Computed values

When AgInGeS4 [I-4] is calculated with r2SCAN+rVV10, the bulk modulus B_0 is 36 GPa.
When dolomite-type MgSn(BO3)2 is calculated with r2SCAN, the r2SCAN electronic dielectric constant is 3.17.
We ran Boltzmann equation in r2SCAN+rVV10 on orthorhombic Se1 Si2 [P21212, #18] (temperature: 300) and found that its directionally averaged lattice thermal conductivity κ_L at 300 K from the r2SCAN phonon BTE is 12.09 W/(m·K), its minimum over directions of the lattice thermal conductivity (LTC) at 300 K using r²SCAN with a dispersion correction is 2.21 W/(m·K), its ratio of largest to smallest principal lattice thermal conductivity at 300 K from the phonon Boltzmann equation at the r²SCAN level is 9.84, its average frequency-normalised phonon broadening at 300 K from r2SCAN including dispersion interactions is 0.8 % and its r2SCAN BTE coherent share of κ_lat at 300 K is 0.51 %.
We ran HSE06 on kesterite Ag2ZnSnTe4 (temperature: 120) and found that its HSE06 BTE lattice thermal conductivity κ_L in the best-conducting direction at 120 K is 5.87 W/(m·K), its isotopically pure mean κ_L at 120 K (HSE06, BTE) is 5.83 W/(m·K), its 4ph share of the total scattering rate of heat-carrying phonons at 120 K (HSE06 phonon BTE) is 11.4 %, its phonon mean free path at 50% cumulative lattice thermal conductivity at 120 K (BTE, HSE06) is 441.0 nm, its a-axis lattice thermal conductivity at 120 K (BTE, HSE06) is 5.87 W/(m·K) and its HSE06-BTE κ_l ∥ b at 120 K is 5.87 W/(m·K).
When Ca4Ag2O7 [P21/c] is calculated with r2SCAN+U, the volumetric mass density is 4.61 g cm⁻³ and the energy relative to competing phases is 117 meV per atom.
We ran r2SCAN on monoclinic Pd3 Se4 [C2/m, #12] and found that its volumetric mass density is 7.66 g cm⁻³, its energy relative to competing phases is 73 meV per atom, its cohesive energy per atom is 3.49 eV per atom and its DOS at the Fermi level is 0.33 per eV per atom.
When trigonal Al2 Co2 Si1 [P-3m1, #164] is calculated with r2SCAN, the ΔE_f is -0.45 eV per atom.
We ran an optimally tuned hybrid on monoclinic Ca2 O8 Ti3 [C2/m, #12] and found that its theoretical band gap E_g is 4.98 eV.
When Ni2GeO4 [Fd-3m] is calculated with Boltzmann equation in the hybrid HSE06 (remark: without scattering by spins), the max/min LTC anisotropy at 300 K (DFT-HSE06 + BTE) is 1.00, the phonon thermal conductivity κ_ph in the direction where it is lowest, from the Boltzmann equation with HSE06 at 300 K is 34.67 W/(m·K) and the orientation-averaged phonon thermal conductivity at 300 K calculated with the HSE06 hybrid functional is 34.67 W/(m·K).
When the (131) surface of Pt3GaB [Cmcm] is calculated with r2SCAN, the surface formation energy is 1.20 J/m².
When orthorhombic Rh1 Si1 Zr1 [Pnma, #62] (spin-orbit: if heavy) is calculated with isotropic Eliashberg theory in r2SCAN, the r2SCAN superconducting transition temperature from isotropic Eliashberg theory including any spin-orbit correction is 2.7 K.
We ran r2SCAN+rVV10 on SrAl12O19 [P63/mmc] and found that its volume per atom is 9.2 A^3/atom.
We ran r2SCAN+rVV10 on tetragonal As1 Cs1 Na2 O4 [I-42m, #121] and found that its theoretical minimum direct band gap is 4.11 eV.
When triclinic Cu1 Lu3 O6 [P-1, #2] is calculated with BSE on r2SCAN, the O K-edge XLD is 4.54 Mb and the Bethe-Salpeter exciton binding energy E_b of the first O 1s absorption peak is 1.7 eV.
We ran HSE06 on tetragonal ordered Mg0.5Cd0.5Se [P-4m2, #115] and found that its net magnetization is 0.00 μB per atom.
When orthorhombic Cu1 Ga1 S4 Sn1 [Imma, #74] (temperature: 300, mass of: Ga, mass: 192.2) is calculated with Boltzmann equation in r2SCAN+rVV10, with Ga's mass set to 192.2, the Tr(κ_ph)/3 at T = 300 K from the phonon Boltzmann equation at the r2SCAN level, with one atomic species assigned a different mass is 3.99 W/(m·K), the largest eigenvalue of κ_lat (r2SCAN, phonon BTE, T = 300 K, one element's mass altered) is 4.06 W/(m·K), the κ_lat along the lowest-conductivity axis (T = 300 K, BTE, r²SCAN, mass of one atomic species changed) is 3.89 W/(m·K), the κ_lat anisotropy ratio (max/min) at 300 K from the r2SCAN phonon BTE with mass substitution on a single element is 1.04, the isotopically pure average lattice thermal conductivity at 300 K (r2SCAN, BTE, one element's mass changed) is 4.02 W/(m·K) and the mean relative phonon linewidth at 300 K (BTE, r2SCAN, one element's mass changed) is 2.81 %.
We ran Boltzmann equation in r2SCAN on hexagonal Ba1 Li1 Sb1 [P63/mmc, #194] and found that its ratio of largest to smallest principal lattice thermal conductivity at 300 K from the phonon Boltzmann equation at the r²SCAN level is 1.17, its κ_lat along the lowest-conductivity axis (T = 300 K, BTE, r²SCAN) is 3.16 W/(m·K), its average frequency-normalised phonon broadening at 300 K at the r2SCAN level is 0.8 % and its directionally averaged lattice thermal conductivity κ_L at 300 K from the r2SCAN phonon BTE is 3.52 W/(m·K).
We ran r2SCAN on monoclinic S1 Se2 Zn3 [Cc, #9] and found that its lattice thermal conductivity along the a axis at 300 K from the Boltzmann transport equation with r2SCAN is 15.43 W/(m·K), its κ_L along b at 300 K (r2SCAN, phonon BTE) is 13.85 W/(m·K), its κ_ph ∥ c (300 K, BTE, r2SCAN) is 15.15 W/(m·K), its phonon mean free path at 50% cumulative lattice thermal conductivity at 300 K (BTE, r2SCAN) is 225.5 nm, its isotropic average of the lattice thermal conductivity tensor at 300 K without isotopic disorder (phonon Boltzmann equation, r2SCAN meta-GGA) is 15.25 W/(m·K) and its four-phonon scattering rate of heat-carrying phonons normalized to their total rate at 300 K (Boltzmann equation, r2SCAN functional) is 12.8 %.
We ran r2SCAN on orthorhombic Fe1 Sc1 Si1 [Pnma, #62] and found that its volumetric mass density is 4.64 g cm⁻³, its energy relative to competing phases is -5 meV per atom, its cohesive energy per atom is 5.06 eV per atom and its DOS at the Fermi level is 0.41 per eV per atom.
We ran r2SCAN on orthorhombic Al3 Fe3 Tc2 [Immm, #71] and found that its ΔE_f is -0.17 eV per atom.
We ran r2SCAN on the (01-18) surface plane of rhombohedral Ga1 Ni3 Sc4 [R-3m, #166] (no spin) and found that its WF is 3.65 eV.
When monoclinic Au5 Ba12 Ir2 [C2/m, #12] is calculated with r2SCAN, the volume per atom is 42.3 A^3/atom.
When rhombohedral Ga3 N1 O3 [R-3m, #166] is calculated with r2SCAN+rVV10, the volume per atom is 10.2 A^3/atom.
When corundum-type Mg4Ta2O9 [P-3c1, #165] is calculated with r2SCAN, the ΔE_f is -3.10 eV per atom.
When hexagonal H1 I1 Mg1 S1 [P63mc, #186] is calculated with r2SCAN, the volume per atom is 23.6 A^3/atom.
When Li2MnSnSe4 [I-4] is calculated with r2SCAN, for one domain at 0 K, the magnitude of the longitudinal piezoelectric coefficient d_33 along c is 0.0 pC/N.
We ran AMSET without the carriers' screening of phonons (r2SCAN's bands fitted to HSE06's, with spin-orbit coupling) on tetragonal Be1 Mg1 P4 Sn2 [I-4, #82] and found that its fraction of hole scattering due to polar phonons in the pure crystal at 600 K is 89 %, its AMSET p-type PF_best/PF_worst at 600 K and the optimal doping for the best axis is 1.0, its maximum p-type power factor along the best axis at 600 K from AMSET is 37.6 μW/(cm K²), its hole conductivity σ_p from AMSET (10¹⁹ holes/cm³, 600 K) is 59 S/cm and its hole mobility at p = 10¹⁹ cm⁻³ and 600 K (AMSET) is 37 cm² V⁻¹ s⁻¹.
When tetragonal Al1 Si3 W2 [P4mm, #99] is calculated with r2SCAN, for its lowest face, the surface energy is 2.24 J/m² and the workfunction ϕ is 3.90 eV.
When beta-Sr2SiO4 [P21/c, #14] is calculated with HSE06 (remark: without LO-TO splitting), the top zone-centre optical mode is 974 1/cm.
We ran B3LYP on wurtzite ZnO [P63mc] and found that its net magnetization is 0.00 μB per atom. In experiments on ZnO (P63mc), the saturation moment per atom is 0.0045 μB (298 K, defect-induced, 480 nm sputtered oxygen-tuned film; thicker films diamagnetic, SQUID magnetometry).
We ran strained cells' stresses (r2SCAN) on tetragonal ordered AgIn0.5Ga0.5Te2 [I-4, #82] and found that its AMSET input longitudinal modulus is 65 GPa.
When Ag3Al4 [R-3m] is calculated with r2SCAN+D4, the volumetric mass density is 6.30 g cm⁻³, the energy relative to competing phases is 16 meV per atom and the DOS at the Fermi level is 0.29 per eV per atom.